compound	symmetry	system	theory	D(E) averaged from about 0.4 eV below to about 0.4 eV above EF [states/eV per atom]
Pd5Au2Cu	I4/mmm	-	DFT (LDA)	1.117
Ta5Nb3C4	Cm	-	DFT-HSE06	0.207
TaW5Mo6	Immm	neutral tungsten on the molybdenum site (W_Mo) (next to 2 Ta and 6 W), supercell size: 24 atoms	DFT-HSE06	0.363
Mg3Ir2CuIn3	P-62m	cadmium atom occupying a magnesium lattice site (Cd_Mg), on 1 of 9 sublattice sites	DFT-r2SCAN	0.383